Calculated properties

Calculations on gaseous Mo(NtBu)2(NMe2) (name: bis(tert-butylimido)(dimethylamido)molybdenum) with binary-encounter-Bethe (BEB) theory on G0W0 levels//ωB97X-D3(BJ) (remark: not checked against measurements) yield an electron-impact ionisation rate coefficient for Maxwellian electrons at kT = 2 eV of 1.7e-15 m³/s, an electron-impact ionisation rate coefficient for Maxwellian electrons at kT = 3 eV of 1.1e-14 m³/s, an electron-impact ionisation rate coefficient for Maxwellian electrons at kT = 5 eV of 6.5e-14 m³/s and an electron-impact ionisation rate coefficient for Maxwellian electrons at kT = 10 eV of 3.2e-13 m³/s.
With r2SCAN-D4/SMD//B3LYP-D4, we obtain for In(OH)₂(H₂O)–SbH₂ + H2O (aqueous In–Sb cleavage, InSb cluster model) (3 further explicit waters, in pure water, hydrolysis) (remark: this method missed its lab check; the change with temperature is unreliable; B3LYP-D4 and ωB97M-V disagree, so the saddle may be misplaced; the metal has fewer neighbors than in many solids, so may react far more easily than its film; the metal may hold too few waters; ωB97M-V's barriers on metals are below measured ones) a decadic logarithm of the Eyring–Polanyi rate per bond in s⁻¹ at 80 °C in neat water of -4.0 and a decadic logarithm of the Eyring–Polanyi rate per bond in s⁻¹ at 160 °C in neat water of -1.7.
Calculations on a freestanding 1.05-nm-thick (100)-oriented thin film of Al1 Os1 (Pm-3m, cubic) (7 atomic layers, both faces Al-terminated, 300 K, current along [010], by projection on atomic spheres) with r2SCAN meta-GGA yield a ballistic conductance projected onto layer 1 from the top (Al), normalised to the total of 1.4 %, a ballistic conductance projected onto layer 2 from the top (Os), normalised to the total of 28.1 %, a ballistic conductance projected onto layer 3 from the top (Al), normalised to the total of 0.8 % and a ballistic conductance projected onto layer 4 from the top (Os), normalised to the total of 39.3 %.
Calculations on *HfF₂ → *HfF + *F on the Hf/N-terminated HfN(100) facet with r2SCAN+rVV10//rev-vdW-DF2 (remark: the same calculation in rev-vdW-DF2 missed its lab check) yield an Ea from the adsorbed reactant of 1.74 eV.
With r2SCAN meta-GGA, we obtain for Ir interstitial in a-GeS₂ (charge +3, Fermi level at mid-gap, mean over cells' lowest sites) (remark: not checked against measurements; a learned potential made the glass; charge or spin leaves the guest in some cells; the guest binds to a flaw of the glass in some cells) a solution energy with respect to elemental bulk Ir of 3.18 eV and an E_sol (ref. free Ir atom) of -3.92 eV.
Calculations on the product-side complex along the gas-phase abstraction path from WCl₅ + GeH₃ to WCl₄ + GeH₃Cl (triplet) with r2SCAN-D4//ωB97X-D3(BJ) (remark: not checked against measurements; strong spin-orbit coupling is left out) yield a ΔH(298 K) relative to separated reactants of -159.4 kJ mol⁻¹.
With r2SCAN on HSE06 geometries, we obtain for substitutional oxygen on the nitrogen site neighboring substitutional silicon on the boron site in hexagonal BN (at the measured lattice, charge -1, spin 1/2, about C1 symmetry, nucleus: B with 3 N at 1.43 to 1.47 Å, 2.87 Å from the atom with the most spin) (remark: this charge is never the stable one; in a test radical the isotropic part was over 25% off the all-electron value) an isotropic ¹¹B hyperfine coupling constant of 7.87 MHz and a ¹¹B anisotropic hyperfine constant b (A∥ = a + 2b) of 0.78 MHz.
With HSE06 hybrid DFT, we obtain for Hf substituting for Zn near the a-HfO₂/a-InGaZn₄O₇ interface (7.0 Å into the amorphous InGaZn4O7 from interface 1, at a site bonded to 4 O, Fermi level at the VBM of amorphous InGaZn4O7, against hcp Hf and hcp Zn) (remark: one site in one model; a hybrid's energy for a metal is a doubtful reference; not checked against measurements) a defect formation energy E_f for q = +2 of -10.05 eV.
Calculations on a Pca2_1 Hf₀.₅Zr₀.₅O₂(001) ferroelectric capacitor with Si-terminated CoSi₂(001) electrodes under short-circuit boundary conditions (8 cation planes thick, ordered alloy, fluorite-type CoSi2 strained to fit the film, abrupt single-domain model, polarization counted from cubic fluorite, with 1 O added for each outermost cation at its top interface, polarized toward the top interface) with RPBE on r2SCAN+rVV10 geometries (remark: not checked against measurements; the electrode is strained by up to 5.1%; an electrode reconstructed) yield an out-of-plane electric field in the film (negative when opposite to the polarization) of -1.6 MV/cm.
Calculations on a polar Pca2_1 ZrO₂(111) slab between the (0001) faces of two ruthenium electrodes shorted together (8 cation planes thick, hcp Ru strained to fit the film, abrupt single-domain model, polarization counted from cubic fluorite) with HSE06 band edges on the r2SCAN+rVV10 line-up (remark: this method missed its lab check) yield an electron Schottky barrier height with polarization pointing away from the interface of 2.04 eV, an EC − EF at the interface that the polarisation points towards of 2.30 eV, a p-type SBH (polarization away from the interface) of 3.48 eV and a hole SBH at the interface on the head side of the polarization vector of 3.22 eV.
With HSE06 ΔSCF on r2SCAN geometries, we obtain for substitutional fluorine on the sulfur site neighboring substitutional tantalum on the molybdenum site in 2H-MoS₂ (P6₃/mmc, hexagonal) (2H polytype, at the measured lattice, charge 0, atom: S with 2 Mo at 2.41 to 2.42 Å and 1 Ta at 2.43 Å, 2.4 Å from the defect) (remark: such values missed their lab check, which had only other elements) a ΔBE(S 2p) vs. defect-free bulk of -0.20 eV.
With optB88-vdW//rev-vdW-DF2, we obtain for Ru(CO)₄* → Ru(CO)₃* + CO* on H-precovered, Al-terminated RuAl(100) (13.0 H/nm²) (1.07 nm² cell) (remark: the same calculation in rev-vdW-DF2 missed its lab check on clean surfaces' barriers; the layer rearranges into a higher form than its reference, and a lower one may exist; it may split as it lands; the saddle has no imaginary mode on a rigid slab) an Ea from the adsorbed reactant of 0.11 eV.
Calculations on an ordered monolayer of the carboxylic acid C13H10O2 (R-COOH → RCOO* + ½ H2, R = biphenyl-4-yl) on adsorbate-free Ta(110) surface (4.35 molecules per nm², 2 per cell) with rev-vdW-DF2 (remark: this kind of calculation missed its lab check; such changes were mostly too negative; a carboxylate has bent over, and binds through its carbon too) yield a work function difference (coated minus uncoated) of -1.22 eV.
Calculations on intact adsorbed Ti(NMe2)4 on bare Al(111) (coverage 0.91 per nm²) with r2SCAN on r2SCAN+rVV10 geometries (remark: partly dissociated, with a bond stretched by over 18%) yield a work function after adsorption of 2.82 eV.
With r2SCAN on r2SCAN+rVV10 geometries, we obtain for a surface O atom (bonded to Zr, and to Ga of the adsorbate; accepting an H bond from O; 0.3 Å above the adsorbate-free surface's top heavy atom) beside the adsorbed product of the step O-H* + GaMe3 → O-GaMe2* + CH4 on hydroxylated monoclinic ZrO2(-111), with 4.5 bridging OH per nm² (coverage 0.75 per nm²) (remark: the product may have lower forms) a Bader effective charge of oxygen in the ground state of -1.26 e and a Bader atomic charge q(O) in the core-hole final state, hole charge counted of -0.76 e.
With r2SCAN molecular dynamics, we obtain for one impact of a neutral 50 eV Ar atom on pristine Si₀.₅Ge₀.₅(100) in the p(2×2) asymmetric-dimer configuration (incident at 55° from the normal, on a line that passes 0.66 Å from Si 3.0 Å below the top and 1.91 Å from Si 1.8 Å below the top, slab at 0 K, depths below the host's highest atom, negative above it) (remark: one trajectory, not a mean) a total kinetic energy of the slab atoms after 0.8 fs of 0.00 eV, a total kinetic energy of the slab atoms after 5 fs of 0.00 eV, a total kinetic energy of the slab atoms after 9.2 fs of 0.00 eV, a total kinetic energy of the slab atoms after 13.4 fs of 0.00 eV, a total kinetic energy of the slab atoms after 17.6 fs of 0.00 eV and a total kinetic energy of the slab atoms after 21.8 fs of 0.01 eV.
Calculations on the dissociation equilibrium [Zr(C₂O₄)(H₂O)₆]²⁺ ⇄ H⁺ + [Zr(C₂O₄)(OH)(H₂O)₄]⁺ + H₂O in aqueous medium (ligand, in any protonation state: oxalate) with DLPNO-CCSD(T)/CBS//B3LYP-D4 plus ωB97M-V/SMD solvation with no outer waters and a literature proton hydration energy (remark: the same calculation in ωB97M-V/SMD missed its lab check; the method's mean absolute error on like measurements is 4.4 log units) yield a −log₁₀ Ka (T = 25 °C) of -4.3.
Calculations on an N atom (bonded to H, N and C) of intact adsorbed benzotriazole on pristine p(2×2)-reconstructed Ge(100) with buckled dimers (coverage 0.78 per nm²) with PBEsol ΔSCF on r2SCAN+rVV10 geometries (remark: its lab check passed, but had no case like this; less sure, as electrons probably drifted into a level that the hole pulls down) yield a N 1s core-level binding energy (CLBE, from the surface's pre-adsorption vacuum level, aligned to one measured peak) of 406.36 eV.
With a mean-field microkinetic model on optB88-vdW//rev-vdW-DF2 (worse than guessing on published processes), we obtain for the RhAl film grown by thermal ALD from successive Rh(CH₂CHCH₂)(CO)₂, Al(CH₃)₂Cl and H₂ exposures, in that order, on Al/Rh-terminated RhAl(110) (doses: 10 Pa for 2 s then 100 Pa for 10 s then 100 Pa for 10 s, with 5 s purges) (remark: this model missed its lab check; the window may not be saturated; the model has no sink for the precursor's carbon, so any that stays limits growth; the window has gaps) a lower limit of the ALD temperature window (scanned from 50 to 400 °C) of 75 °C.
With PBEsol on r2SCAN geometries, we obtain for Ir interstitial in a-Ta₂O₅ (charge 0, mean over cells) (remark: not checked against measurements; a learned potential made the glass) a barrier to diffuse 10 Å from its lowest-energy site of 1.51 eV.
Calculations on a surface O atom (bonded to 2 Hf, and to Ti of the adsorbate; 0.3 Å below the adsorbate-free surface's top heavy atom) beside intact adsorbed TiCl4 on bare m-HfO₂(001) surface (coverage 0.95 per nm²) with r2SCAN ΔSCF on r2SCAN+rVV10 geometries (remark: its lab check passed, but had no case like this; the surface is metastable, as it has a lower form; at best metastable, as a reacted form is lower) yield an O 1s core-level binding energy (CLBE, from the surface's pre-adsorption vacuum level, aligned to one measured peak) of 536.65 eV, an O 1s CLS relative to the substrate component of 0.61 eV, an initial-state contribution to the O 1s core-level shift relative to the substrate peak of 0.83 eV and a final-state contribution to the O 1s core-level shift relative to the substrate peak of -0.22 eV.
With HISS, we obtain for interstitial H in amorphous In-Zn-O with an In/Zn atomic ratio of 1/5 (mean over sites) (remark: a learned potential made the glass; not checked against measurements; some of its traps are shallow in r2SCAN, and may ionise in a larger cell) a formation energy difference ΔEf (OH adjacent to two trapped electrons − hydride, q = -1) of 0.03 eV.
With HSE06 hybrid DFT, we obtain for substitutional boron on the silicon site in hafnon (HfSiO₄) (net spin 1 μB at charge 0 and 0 μB at charge -1) (remark: such values missed their lab check) an emission FWHM at 0 K for electron capture in charge state 0 of 0.61 eV.
Calculations on substitutional gallium on the hafnium site neighboring substitutional lanthanum on the hafnium site in ordered Hf₀.₅Zr₀.₅O₂ (Pc, monoclinic) (polar orthorhombic phase, Hf and Zr in alternate (001) planes, charge -1, spin 1/2, about C1 symmetry, nucleus: Ga with 4 O at 1.88 to 1.93 Å, part of the defect, 2.81 Å from the atom with the most spin) with PBEsol on HSE06 geometries (remark: this charge is never the stable one; the isotropic part lacks core polarization) yield an isotropic hf interaction constant a of ⁶⁹Ga of -33.1 MHz and an axial hyperfine coupling constant b of ⁶⁹Ga (with A∥ = a + 2b) of -0.39 MHz.
With r2SCAN on HSE06 geometries, we obtain for substitutional phosphorus on the silicon site neighboring a carbon vacancy in 3C-SiC (F-43m, cubic) (3C polytype, charge 0, spin 1/2, about Cs symmetry, nucleus: C with 4 Si at 1.88 to 1.89 Å, 1.89 Å from the atom with the most spin, mean of 2 alike) (remark: in a test radical the isotropic part was over 25% off the all-electron value) an isotropic ¹³C hyperfine coupling constant of 8.40 MHz and an anisotropic ¹³C HFC A_aniso (A∥ = A_iso + 2A_aniso) of 2.60 MHz.
Calculations on monoclinic P21/c Hf₀.₅Zr₀.₅O₂ co-doped with Ga (6.25%) and P (6.25%) on the cation sublattice (stress-free, one quasi-random Hf14Zr14Ga2P2O64 cell) with HSE06 hybrid DFT yield a ⟨ε^S⟩, static relative permittivity of 19.7, a smallest principal component of the clamped static dielectric tensor of 16.0, a middle principal static relative permittivity at fixed strain of 20.2 and an ε_max^S (static, largest principal value) of 22.7.
With binary-encounter-Bethe (BEB) theory on G0W0 levels//ωB97X-D3(BJ), we obtain for gaseous MoCl4(PMe3) (name: tetrachloro(trimethylphosphine)molybdenum) (remark: not checked against measurements) an electron-impact ionisation rate coefficient for Maxwellian electrons at kT = 2 eV of 9.1e-16 m³/s, an electron-impact ionisation rate coefficient for Maxwellian electrons at kT = 3 eV of 7.3e-15 m³/s, an electron-impact ionisation rate coefficient for Maxwellian electrons at kT = 5 eV of 4.7e-14 m³/s and an electron-impact ionisation rate coefficient for Maxwellian electrons at kT = 10 eV of 2.4e-13 m³/s.
Calculations on the electron-induced heterolytic dissociation C₂F₅CH₂OH → C₂F₅⁻ + CH₂OH⁺ in the gas phase (parent molecule: 2,2,3,3,3-pentafluoro-1-propanol) with CCSD(T)//ωB97X-D3(BJ) (remark: not checked against measurements) yield a thermodynamic threshold (T = 0 K) of 9.58 eV.
Calculations on a bilayer of GaSe-type Ga2SeTe (Se-Ga-Ga-Te from the bottom) on ZrSe2 in AbC BaaB stacking (sites lettered from the bottom, anions in capitals, strained to a common lattice) with rev-vdW-DF2 with spin-orbit coupling (remark: not checked against measurements; rough, as the gap is nearly or fully closed) yield an E_VBM(Γ) − E_vac (top side) of -4.659 eV, a fraction of the VBM probability density in layer 1 from the bottom of 0.00 %, a fraction of the VBM probability density in layer 2 from the bottom of 100 %, a M-valley conduction band edge Ec relative to the vacuum level on the upper side of -4.754 eV, a CBM weight on layer 1 from the bottom of 99 % and a CBM weight on layer 2 from the bottom of 1 %.
With HSE06-D3(BJ)//r2SCAN+rVV10, we obtain for the reaction O-H* + Fe(iPr-amd)2 → O-Fe(iPr-amd)* + HiPr-amd (first ligand exchange; iPr-amd = N,N'-diisopropylacetamidinato) on α-cristobalite SiO₂(101) with 4.9 Q3 silanols (single Si-OH) per nm² (1.63 nm² cell) (remark: r2SCAN+rVV10 missed its lab check on barriers) a forward reaction barrier from the adsorbed state of 0.16 eV, a transition state energy with respect to the isolated reactants of -1.21 eV, an energy barrier of the reverse surface reaction, from adsorbed products of 0.92 eV and an overall activation energy, largest rise from any state to a later one, with desorption included of 1.47 eV.
Calculations on the cleavage of the W–O bond by aqueous F⁻ in the WO₂(OH)-OWO₂OH cluster model of WO₃ (3 further explicit waters, etchant at 1 mol/L, a path on which the metal first binds the new group) with ωB97M-V/C-PCM//B3LYP-D4 (remark: this method missed its lab check; no saddle was found, so a constrained structure stands in for it; includes the metal's uptake of water; the metal may hold too few waters; forms with a further bridge, which can be much lower, were left out) yield a ΔG of TS2 vs. separated reactants (W–O cleavage, 25 °C) of -92.9 kJ mol⁻¹.
With r2SCAN meta-GGA, we obtain for an ordered alloy with Mo on 1 of 8 Ti sites in TiN (Fm-3m) (neutral Ti7MoN8 cell of symmetry Fm-3m, in tension along [100], other stresses relaxed) (remark: not checked against measurements; earlier instabilities weren't tested; the pure host has one before its peak; too small to tell from the k-mesh's error) a relative change in theoretical tensile strength σth vs. the pure host of 0.0 %.